{"formula": "clean (0001) facet of hexagonal La2O3", "case": "band of the symmetric N-C stretch of CH3 bonded to N (one mode per cell) at the reacting site after the step SiMe3(NMe2) → SiMe3* + NMe2*, A_cell = 1.2 nm²", "xc": "rev-vdW-DF2", "remark": "not checked against measurements; the product may have lower forms", "IIR per cell (E ⊥ surface) [km/mol]": 35}
{"formula": "bixbyite In2O3(111) fluorinated to 3.4 bridge-bonded F atoms nm⁻²", "case": "C atom (in C5H7O2; bonded to H and 2 C) of reacted acetylacetone (enol) (split into C5H7O2 (on In) and H (on O)), adsorbate coverage of 0.56 per nm²", "xc": "r2SCAN ΔSCF on r2SCAN+rVV10 geometries", "remark": "not checked against measurements; other products may be lower", "C 1s core-level shift with respect to the C bound to H and 2 C atoms in gaseous Hacac [eV]": -0.59, "initial-state part of the C 1s shift (relative to C bonded to H and 2 C in gaseous Hacac) [eV]": 0.60, "final-state (screening) part of the C 1s shift (relative to C bonded to H and 2 C in gaseous Hacac) [eV]": -1.19}
{"formula": "adsorbate-free β-Si3N4(10-10)", "case": "Cl atom (bonded to Si of the surface; one of 2 alike) of reacted ZrCl4 (split into Cl2Zr (on N and Si) and 2 × Cl (on Si)), adsorbate coverage of 0.76 per nm²", "xc": "r2SCAN ΔSCF on r2SCAN+rVV10 geometries", "remark": "its lab check passed, but had no case like this; other products may be lower", "Cl 2p3/2 binding energy (referenced to the vacuum level of the adsorbate-free surface, calibrated to one measured line) [eV]": 205.29}
{"formula": "wurtzite ZnO", "sg": "P63mc", "case": "Rh on Zn's site, charge +1, spin 1, about C3v symmetry, nucleus: Rh with 5 O at 2.04 to 2.08 Å, part of the defect and with the most spin", "xc": "r2SCAN on HSE06 geometries", "remark": "transition-metal guests' couplings missed their lab check; the orbital term is left out, and may be large", "isotropic hyperfine constant a_iso of rhodium-103 [MHz]": 59.6, "anisotropic ¹⁰³Rh hyperfine constant b (A∥ = a + 2b) [MHz]": 22.4}